KLiSrBr4 [P21/m] by r2SCAN+rVV10 => quadrupole coupling size (Li) 0.036 MHz, highest NQR line (Li) 0.018 MHz, field gradient Vzz (Sr) 4.37 ×10²¹ V/m², field gradient's asymmetry (Sr) 0.58, quadrupole coupling size (Sr) 32.2 MHz, highest NQR line (Sr) 5.22 MHz
C$_{11}$H$_{14}$ClNO [No. 2] by r2SCAN+rVV10 => quadrupole coupling size (N) 3.62 MHz, highest NQR line (N) 2.95 MHz, field gradient Vzz (Cl) 34.7 ×10²¹ V/m², field gradient's asymmetry (Cl) 0.13, quadrupole coupling size (Cl) 68.5 MHz, highest NQR line (Cl) 34.3 MHz
Sc$_{2}$MgAu$_{2}$ [No. 127] by r2SCAN => quadrupole coupling size (Mg) 9.50 MHz, highest NQR line (Mg) 2.85 MHz
C$_{26}$H$_{20}$B$_{2}$Cl$_{2}$N$_{4}$O$_{4}$ [No. 2] by r2SCAN+rVV10 => quadrupole coupling size (Cl) 66.5 MHz, highest NQR line (Cl) 33.3 MHz
NbMn$_{2}$Ga$_{5}$ [No. 139] by r2SCAN => quadrupole coupling size (Mn) 41.9 MHz, highest NQR line (Mn) 12.6 MHz
Hf$_{2}$PdAl$_{2}$ [No. 127] by r2SCAN => quadrupole coupling size (Pd) 80.9 MHz, highest NQR line (Pd) 24.3 MHz, field gradient Vzz (Al) -1.08 ×10²¹ V/m², field gradient's asymmetry (Al) 0.68, quadrupole coupling size (Al) 3.82 MHz, highest NQR line (Al) 1.06 MHz
Ru$_{2}$ZnAl$_{3}$ [No. 123] by r2SCAN => quadrupole coupling size (Zn) 19.6 MHz, highest NQR line (Zn) 5.87 MHz
Cs$_{2}$Bi$_{2}$SnS$_{6}$ [No. 12] by r2SCAN+rVV10 => quadrupole coupling size (Bi) 35.9 MHz, highest NQR line (Bi) 5.81 MHz, field gradient Vzz (Sn) -2.40 ×10²¹ V/m², field gradient's asymmetry (Sn) 0.27
TiTa$_{2}$Mn$_{3}$ [No. 123] by r2SCAN => quadrupole coupling size (Ta) 159 MHz, highest NQR line (Ta) 34.1 MHz
CrCo$_{2}$Zn$_{2}$ [No. 139] by r2SCAN => quadrupole coupling size (Co) 21.5 MHz, highest NQR line (Co) 4.61 MHz, field gradient Vzz (Zn) -1.16 ×10²¹ V/m², field gradient's asymmetry (Zn) 0.00, quadrupole coupling size (Zn) 3.41 MHz, highest NQR line (Zn) 1.02 MHz
Pd$_{2}$PtCu$_{2}$Au$_{2}$ [No. 12] by r2SCAN => quadrupole coupling size (Cu) 4.47 MHz, highest NQR line (Cu) 2.43 MHz
BaAuZn$_{2}$Al [No. 44] by r2SCAN => quadrupole coupling size (Al) 3.42 MHz, highest NQR line (Al) 1.02 MHz